tetragonal Fe$_{5}$PtPd$_{3}$Ni (P4mm, no. 99), -0.5% equibiaxial strain in (100); PBEsol; density of states within about 0.2 eV of the Fermi level: 0.701 states/eV per atom; spin polarisation near the Fermi level: -55.00 %; largest spin moment on one atom: 2.859 μB; energy relative to the unstrained cell: 0.910 meV/atom; mean in-plane stress, positive in tension: -2.179 GPa
tetragonal Sc$_{2}$PdSb$_{3}$ (P$\bar{4}$m2, no. 115), -1.5% equibiaxial strain in (001); HSEsol; density of states within about 0.2 eV of the Fermi level: 0.430 states/eV per atom
orthorhombic Zr$_{3}$NiO (Cmcm, no. 63), ε$_{biax}$ = -3% in the (001) plane, all other strains zero; PBEsol; density of states within about 0.2 eV of the Fermi level: 0.623 states/eV per atom; energy relative to the unstrained cell: 37.81 meV/atom; mean in-plane stress, positive in tension: -13.65 GPa
monoclinic PtNb$_{2}$S$_{4}$Se$_{2}$ (C2/m, no. 12), +1.2% equibiaxial strain in (010); r2SCAN+D3(BJ); density of states within about 0.2 eV of the Fermi level: 0.171 states/eV per atom; energy relative to the unstrained cell: 2.194 meV/atom; mean in-plane stress, positive in tension: 1.392 GPa
rhombohedral Hf$_{5}$ZrSe$_{3}$ (R3, no. 146); r2SCAN; density of states within about 0.2 eV of the Fermi level: 0.317 states/eV per atom; shear modulus (Hill average): 46.57 GPa; Young's modulus (Hill average): 123.7 GPa; elastic constant C11: 160.7 GPa; elastic constant C12: 98.51 GPa; elastic constant C13: 84.10 GPa
rhombohedral Co$_{2}$NiAl$_{5}$ (R$\bar{3}$m, no. 166); MS-B86bl; density of states within about 0.2 eV of the Fermi level: 0.618 states/eV per atom; spin polarisation near the Fermi level: -46.54 %; largest spin moment on one atom: 1.590 μB
trigonal RuSe$_{2}$ (P$\bar{3}$m1, no. 164); LDA; density of states within about 0.2 eV of the Fermi level: 1.274 states/eV per atom; mean Fermi velocity: 2.756 10⁵ m/s
NiAl3 (Pmmm); LDA; density of states within about 0.2 eV of the Fermi level: 0.373 states/eV per atom; mean Fermi velocity: 8.047 10⁵ m/s
tetragonal WMoRu$_{2}$ (P4/mmm, no. 123); HSE06; density of states within about 0.2 eV of the Fermi level: 0.770 states/eV per atom; mean Fermi velocity: 7.385 10⁵ m/s
trigonal MoSiO$_{2}$ (P3m1, no. 156), external pressure of 2 GPa; HSE06; density of states within about 0.2 eV of the Fermi level: 0.232 states/eV per atom; mean Fermi velocity: 8.011 10⁵ m/s
tetragonal Mn$_{2}$B (I4/mcm, no. 140), ε$_{biax}$ = +3% in the (001) plane, all other strains zero; PBEsol; density of states within about 0.2 eV of the Fermi level: 0.863 states/eV per atom; energy relative to the unstrained cell: 35.84 meV/atom; mean in-plane stress, positive in tension: 21.19 GPa
monoclinic Ag$_{4}$In$_{2}$SnSb (Pm, no. 6); PBEsol; density of states within about 0.2 eV of the Fermi level: 0.368 states/eV per atom
orthorhombic Ca$_{2}$Pt$_{2}$Li (Immm, no. 71); r2SCAN+SOC; density of states within about 0.2 eV of the Fermi level: 0.326 states/eV per atom
hexagonal Zr$_{2}$PbP (P6$_{3}$/mmc, no. 194); LDA; density of states within about 0.2 eV of the Fermi level: 0.732 states/eV per atom
tetragonal Pt$_{3}$AuCd$_{4}$ (P4/mmm, no. 123); PBEsol; density of states within about 0.2 eV of the Fermi level: 0.285 states/eV per atom
CsCl-type CoSi (Pm$\bar{3}$m, no. 221), -0.8% strain applied along the [001] axis; WC; density of states within about 0.2 eV of the Fermi level: 0.881 states/eV per atom; mean Fermi velocity: 2.491 10⁵ m/s; spin polarisation near the Fermi level: -55.26 %; largest spin moment on one atom: 0.490 μB
tetragonal Sr$_{2}$RhPtSi$_{2}$ (P$\bar{4}$m2, no. 115); r2SCAN; density of states within about 0.2 eV of the Fermi level: 0.366 states/eV per atom
triclinic Ti$_{2}$Co$_{3}$NiSiGe$_{3}$ (P1, no. 1), -1% strain applied along the [100] axis; r2SCAN+SOC; density of states within about 0.2 eV of the Fermi level: 0.685 states/eV per atom
orthorhombic Ba$_{3}$ZnAlSn$_{2}$ (Imm2, no. 44); vdW-DF-cx; density of states within about 0.2 eV of the Fermi level: 0.629 states/eV per atom
tetragonal ZrTiPd$_{2}$Cu$_{2}$Al$_{2}$ (P$\bar{4}$m2, no. 115); HSE06; density of states within about 0.2 eV of the Fermi level: 0.295 states/eV per atom
orthorhombic MoSi$_{2}$ (Cmcm, no. 63), in the TiSi$_{2}$ lattice; r2SCAN; density of states within about 0.2 eV of the Fermi level: 0.617 states/eV per atom
orthorhombic La$_{2}$YBiTe$_{2}$ (Imm2, no. 44), -1.2% strain applied along the [001] axis; HSE06; density of states within about 0.2 eV of the Fermi level: 0.444 states/eV per atom; energy relative to the unstrained cell: 0.765 meV/atom; uniaxial stress, positive in tension: -0.647 GPa
tetragonal VNi$_{2}$Al (P4/mmm, no. 123), -2% equibiaxial strain in (001); MS-PBEl; density of states within about 0.2 eV of the Fermi level: 0.900 states/eV per atom; mean Fermi velocity: 3.143 10⁵ m/s; energy relative to the unstrained cell: 5.188 meV/atom; mean in-plane stress, positive in tension: -4.289 GPa
trigonal CaMgPd$_{2}$Si$_{2}$ (P$\bar{3}$m1, no. 164), -0.5% strain applied along the [11$\bar{2}$0] axis; r2SCAN; density of states within about 0.2 eV of the Fermi level: 0.389 states/eV per atom; energy relative to the unstrained cell: 0.217 meV/atom; uniaxial stress, positive in tension: -0.767 GPa